Zr$_{9}$Pb$_{2}$C$_{8}$ (space group R$\bar{3}$m), partner: Au(111), face: (0 0 1); a learned potential, on a structure that it relaxed and DFT didn't; ML force field W$_{adh}$ for the interface with Au(111) (MLFF-optimised structure, not re-optimised by DFT): 1.65 J/m2; wetting ratio with the gold (111) surface predicted by a machine-learning force field on a geometry optimised by that force field and not by DFT: 0.59; specific interfacial energy with the (111) face of gold from an ML force field (geometry optimised by the force field rather than DFT): 0.05 J/m2